Computed values

bare Ir(111) slab, surface Ir atom (bonded to H and 9 Ir; 0.1 Å above the adsorbate-free surface's top heavy atom) beside reacted Ru(EtCp)2 (split into C14H17Ru (on Ir) and H (on Ir)), at a coverage of 0.98/nm² by PBEsol ΔSCF on r²SCAN+rVV10 geometries (remark: its lab check passed, but had no case like this; other products may be lower) -> binding energy E_b of the iridium 4f7/2 level with respect to the Fermi energy after calibration to one experimental line 60.60 eV, E_B(Ir 4f7/2) − E_B(substrate Ir 4f7/2) -0.21 eV
a-In-Ga-O (cation ratio In:Ga = 2:1), O atom (bonded to 2 In and 2 Ga; 3.62 Å from the defect) at interstitial H (charge -1; as a hydroxyl; nearest metals In at 2.4 Å, In at 2.6 Å, In at 2.7 Å, In at 2.8 Å and Ga at 3.1 Å) by DFT-r2SCAN (remark: such values missed their lab check; a learned potential made the glass; metals trap two of the electrons, and in HSE06 such forms are almost never as stable as charge +1) -> ¹⁷O quadrupole coupling constant (C_Q) -2.22 MHz, quadrupole asymmetry parameter η 0.83
wurtzite AlN [P6₃mc, No. 186], Fe interstitial, defect density 1e20 cm-3, +1 charge state, 3 unpaired spins, electron-phonon scattering not included by r²SCAN + T-matrix and Boltzmann transport (remark: this method missed its lab check on dopants that give free carriers; the defect's scattering is probably a little low; leaves out scattering by the defect's spin or reorientation) -> average phonon-defect relaxation rate 1/τ at 2 THz, force-constant change only 0.22 ns⁻¹, average phonon-defect relaxation rate 1/τ at 3 THz, force-constant change only 1.3 ns⁻¹, average phonon-defect relaxation rate 1/τ at 4 THz, force-constant change only 5.0 ns⁻¹, average phonon-defect relaxation rate 1/τ at 6 THz, force-constant change only 55 ns⁻¹, average phonon-defect relaxation rate 1/τ at 8 THz, force-constant change only 110 ns⁻¹, average phonon-defect relaxation rate 1/τ at 12 THz, force-constant change only 150 ns⁻¹
sapphire (Al₂O₃), Mo substituting for Al by DFT-r2SCAN -> Bader charge on Mo for defect charge state q = +3 2.93 e, Bader charge on Mo for defect charge state q = +2 2.65 e, Bader charge on Mo for defect charge state q = +1 2.31 e, Bader charge on Mo for defect charge state q = 0 1.88 e, Bader charge on Mo for defect charge state q = -1 1.31 e, Bader charge on Mo for defect charge state q = -2 0.67 e